Computed values

Compound	Space group	Theory	Result
lithium cobalt fluorosulfate	#2	r2SCAN+U	∂E_g/∂p -15.3 meV/GPa; computed volume deformation potential of the band gap a_V 0.98 eV; computed slope of the minimum direct gap vs. ln(V/V_0) 0.89 eV; relative change in magnetic moment per unit volumetric strain, (dM/M)/(dV/V) 0.01; bulk modulus 64.0 GPa
C2H3BF4LiN	P21/c	r2SCAN+rVV10	∂E_g/∂p -41.8 meV/GPa; computed volume deformation potential of the band gap a_V 0.52 eV; computed slope of the minimum direct gap vs. ln(V/V_0) 0.64 eV; bulk modulus 12.4 GPa